Simulation summary

P1 Te2 Zr2 (R-3m) | r²SCAN+rVV10 | electron occupation of the 4d subshell per zirconium atom 3.1 | mean energy of the filled zirconium 4d states measured from the Fermi level -2.88 eV | electron occupation of the 3p subshell per phosphorus atom 3.8 | mean energy of the filled phosphorus 3p states measured from the Fermi level -4.02 eV | electron occupation of the 5s subshell per tellurium atom 1.8 | mean energy of the filled tellurium 5s states measured from the Fermi level -10.94 eV
H3 O8 V1 Y3 (P2_1/m) | r²SCAN+U | electron occupation of the 1s subshell per hydrogen atom 0.3 | occupied H 1s band center relative to the valence band maximum -7.31 eV
CaPtAl9 (P63/mmc) | DFT (r2SCAN) | electron occupation of the 5d subshell per platinum atom 9.0 | mean energy of the filled platinum 5d states measured from the Fermi level -5.30 eV | electron occupation of the 3p subshell per aluminum atom 2.2 | mean energy of the filled aluminum 3p states measured from the Fermi level -3.92 eV
Ce4O4S3 (Pbam) | DFT (r2SCAN) | electron occupation of the 3p subshell per sulfur atom 4.6 | mean energy of the filled sulfur 3p states measured from the Fermi level -2.75 eV
Nb1 Ni2 Sb1 (P6_3/mmc) | DFT (r2SCAN) | electron occupation of the 3d subshell per nickel atom 8.9 | mean energy of the filled nickel 3d states measured from the Fermi level -2.75 eV | electron occupation of the 4d subshell per niobium atom 4.4 | mean energy of the filled niobium 4d states measured from the Fermi level -3.19 eV | electron occupation of the 5s subshell per antimony atom 1.5 | mean energy of the filled antimony 5s states measured from the Fermi level -11.45 eV
Br1 H1 Ra1 (P4/nmm) | r²SCAN+rVV10 | electron occupation of the 1s subshell per hydrogen atom 1.7 | occupied H 1s band center relative to the valence band maximum -0.53 eV | electron occupation of the 4p subshell per bromine atom 5.8 | occupied Br 4p band center relative to the valence band maximum -2.19 eV
Ba1 Ge1 Pd1 Sn2 (I4mm) | DFT (r2SCAN) | electron occupation of the 5p subshell per tin atom 2.7 | mean energy of the filled tin 5p states measured from the Fermi level -3.00 eV | electron occupation of the 4s subshell per germanium atom 1.6 | mean energy of the filled germanium 4s states measured from the Fermi level -8.30 eV | electron occupation of the 4p subshell per germanium atom 3.0 | mean energy of the filled germanium 4p states measured from the Fermi level -2.79 eV
Bi1 Fe1 O6 Sb1 (P-3) | r²SCAN+U | electron occupation of the 6s subshell per bismuth atom 1.5 | occupied Bi 6s band center relative to the valence band maximum -8.73 eV | electron occupation of the 6p subshell per bismuth atom 1.1 | occupied Bi 6p band center relative to the valence band maximum -4.45 eV | electron occupation of the 3d subshell per iron atom 5.6 | occupied Fe 3d band center relative to the valence band maximum -5.74 eV
(NH4)2HPO4 (P21/c) | r²SCAN+rVV10 | electron occupation of the 2p subshell per oxygen atom 5.1 | occupied O 2p band center relative to the valence band maximum -2.29 eV
Cl6 In1 Mn1 Pu1 (P-31c) | r²SCAN+U | electron occupation of the 5f subshell per plutonium atom 5.2 | occupied Pu 5f band center relative to the valence band maximum -0.55 eV | electron occupation of the 3p subshell per chlorine atom 5.5 | occupied Cl 3p band center relative to the valence band maximum -2.84 eV
Cs1 Se2 Te4 (P1) | r²SCAN+rVV10 | electron occupation of the 4p subshell per selenium atom 4.5 | occupied Se 4p band center relative to the valence band maximum -2.43 eV
Cd2 La1 Na1 O4 (I4/mmm) | DFT (r2SCAN) | electron occupation of the 5d subshell per lanthanum atom 1.3 | occupied La 5d band center relative to the valence band maximum -2.47 eV | electron occupation of the 4f subshell per lanthanum atom 0.3 | occupied La 4f band center relative to the valence band maximum -1.09 eV | electron occupation of the 4d subshell per cadmium atom 9.9 | occupied Cd 4d band center relative to the valence band maximum -6.98 eV